Q: What does r²SCAN give for Cu2CoVZr2 [C2/m, monoclinic]?
A: The density of states N(E) averaged over approximately EF ± 0.4 eV is 0.997 states/eV per atom, the arithmetic mean of the Voigt and Reuss shear moduli is 62.29 GPa, the Hill-averaged Young's modulus is 164.9 GPa, the E_mix (ref. Zr2VCo3 and Zr2VCu3, both R-3m) is 42.44 meV atom⁻¹, the Poisson's ratio from the Hill-averaged bulk and shear moduli is 0.324 and the longitudinal wave velocity of the polycrystalline aggregate is 5.539 km s⁻¹.

Q: What does vdW-DF3-opt2 give for a neutral In-site vacancy (11-fold site) in In5NiMg [P4/mmm, tetragonal] (28 atoms/cell)?
A: The density of states N(E) averaged over approximately EF ± 0.4 eV is 0.459 states/eV per atom.

Task: estimate the LDA result for RhNb [P4/mmm, tetragonal].
Answer: density of states N(E) averaged over approximately EF ± 0.4 eV 0.817 states/eV per atom

Task: estimate the PBEsol result for Mn substituting for Ru in BaRu4Sb12 [Im-3] (1 in 8).
Answer: density of states N(E) averaged over approximately EF ± 0.4 eV 0.499 states/eV per atom, spin polarization around the Fermi energy -9.46 %, total magnetization of the cell 2.984 Bohr magnetons and maximum spin magnetic moment on a single atom 2.853 Bohr magnetons

Q: What does r²SCAN give for W2MoAl [P42/mmc]?
A: The density of states N(E) averaged over approximately EF ± 0.4 eV is 0.390 states/eV per atom.

Q: What does r²SCAN give for a neutral Cu-site vacancy (11-fold site) in Cu8CaAs4 [I4/m, tetragonal] (26 atoms/cell)?
A: The density of states N(E) averaged over approximately EF ± 0.4 eV is 0.342 states/eV per atom.

Q: What does TM give for RuTiBa2O6 [P4/mmm, tetragonal]?
A: The density of states N(E) averaged over approximately EF ± 0.4 eV is 0.368 states/eV per atom.

Task: estimate the HSE06 result for Al4CuCo2Ru [R-3m, rhombohedral].
Answer: density of states N(E) averaged over approximately EF ± 0.4 eV 0.463 states/eV per atom

Task: estimate the OFR2 result for Ag5Te2S [C2/c, monoclinic].
Answer: density of states N(E) averaged over approximately EF ± 0.4 eV 0.403 states/eV per atom

Q: What does r²SCAN+SOC give for Ba substituting for Sr in SrRuIr2Ga4 [R-3m] (1 in 4)?
A: The density of states N(E) averaged over approximately EF ± 0.4 eV is 0.388 states/eV per atom.

Task: estimate the LDA result for InTi3 [Pm-3m, cubic].
Answer: density of states N(E) averaged over approximately EF ± 0.4 eV 1.355 states/eV per atom

Q: What does HSE06+D3(BJ) give for a Sb-on-Mo substitution (next to 4 S and 2 Se) in VMoS3Se [P1, triclinic] (sublattice concentration 1/4)?
A: The density of states N(E) averaged over approximately EF ± 0.4 eV is 0.290 states/eV per atom.

Task: estimate the r²SCAN+SOC result for Re5Ta2 [C2/m, monoclinic].
Answer: density of states N(E) averaged over approximately EF ± 0.4 eV 0.656 states/eV per atom

Task: estimate the OFR2 result for Mo3VTa2 [R-3m, rhombohedral].
Answer: density of states N(E) averaged over approximately EF ± 0.4 eV 0.786 states/eV per atom

Q: What does r²SCAN+SOC give for a neutral Cu-on-Sc antisite in CuScY [P4/nmm, tetragonal] (24 atoms/cell)?
A: The density of states N(E) averaged over approximately EF ± 0.4 eV is 1.044 states/eV per atom.

Q: What does r²SCAN give for a neutral Pt-site vacancy in Al3PtY4 [Pmm2, orthorhombic] (32 atoms/cell)?
A: The density of states N(E) averaged over approximately EF ± 0.4 eV is 0.808 states/eV per atom.

Task: estimate the r²SCAN result for Rh2LaP2 [P3_221, trigonal].
Answer: density of states N(E) averaged over approximately EF ± 0.4 eV 0.550 states/eV per atom

Q: What does PBEsol give for Cu2CoLa8 [C2/m, monoclinic]?
A: The density of states N(E) averaged over approximately EF ± 0.4 eV is 1.187 states/eV per atom.

Task: estimate the r²SCAN+SOC result for ordered Zr0.25Ti0.75V2 [P3m1, trigonal].
Answer: density of states N(E) averaged over approximately EF ± 0.4 eV 1.799 states/eV per atom

Q: What does PBEsol give for a neutral N-site vacancy (next to 3 Al and 1 Ga) in Al2GaN2As [P1, triclinic] (24 atoms/cell)?
A: The density of states N(E) averaged over approximately EF ± 0.4 eV is 0.167 states/eV per atom.

Task: estimate the HSE06 result for SrMo6Se8 [R-3].
Answer: density of states N(E) averaged over approximately EF ± 0.4 eV 0.318 states/eV per atom

Q: What does revTPSS give for Ga6Nb12B5C [P-31m, trigonal]?
A: The density of states N(E) averaged over approximately EF ± 0.4 eV is 0.323 states/eV per atom.

Q: What does r²SCAN+D3(BJ)-ATM give for InZn3Pt4Mg4 [P-43m, cubic] (remark: doubtful)?
A: The density of states N(E) averaged over approximately EF ± 0.4 eV is 0.360 states/eV per atom and the E_mix (ref. MgPtIn and MgPtZn, both F-43m) is 22.34 meV atom⁻¹.

Q: What does r²SCAN give for a neutral Ni-site vacancy (site 3 of 3) in Ni5Co6Ir [Cmmm, orthorhombic] (36 atoms/cell)?
A: The density of states N(E) averaged over approximately EF ± 0.4 eV is 0.864 states/eV per atom, the spin polarization around the Fermi energy is -65.00 %, the total magnetization of the cell is 47.34 Bohr magnetons and the maximum spin magnetic moment on a single atom is 2.059 Bohr magnetons.

Task: estimate the r²SCAN+SOC result for NbTa2ZrN4 [P4mm, tetragonal].
Answer: density of states N(E) averaged over approximately EF ± 0.4 eV 0.382 states/eV per atom

Q: What does HISS give for Ni4La2MgSb3 [P-4m2, tetragonal]?
A: The density of states N(E) averaged over approximately EF ± 0.4 eV is 0.372 states/eV per atom.

Task: estimate the r²SCAN-L result for MoP [P-6m2, hexagonal].
Answer: density of states N(E) averaged over approximately EF ± 0.4 eV 0.411 states/eV per atom

Task: estimate the TPSS result for a neutral Zr-on-Hf antisite in HfZr [P-6m2] (under +3% of biaxial strain in the (0001) plane, 36-atom cell).
Answer: density of states N(E) averaged over approximately EF ± 0.4 eV 1.006 states/eV per atom

Q: What does r²SCAN give for a neutral Pd-site vacancy (site 4 of 4) in Pd8MgCa3 [Cm, monoclinic] (36 atoms/cell)?
A: The density of states N(E) averaged over approximately EF ± 0.4 eV is 0.486 states/eV per atom.

Q: What does PBEsol give for a Ga-on-Al substitution (11-fold site) in Al3Ir [P6_3/mmc, hexagonal] (1.85% Ga substitution)?
A: The density of states N(E) averaged over approximately EF ± 0.4 eV is 0.230 states/eV per atom.

Task: estimate the MS-PBEl result for In8Hf5Y [Cmmm, orthorhombic] (close dopant pair).
Answer: density of states N(E) averaged over approximately EF ± 0.4 eV 0.640 states/eV per atom

Task: estimate the PBEsol result for Pd substituting for Co in Ti2Co6B [Fm-3m] (1 in 24).
Answer: density of states N(E) averaged over approximately EF ± 0.4 eV 0.724 states/eV per atom, spin polarization around the Fermi energy -19.14 %, total magnetization of the cell 8.091 Bohr magnetons and maximum spin magnetic moment on a single atom 0.533 Bohr magnetons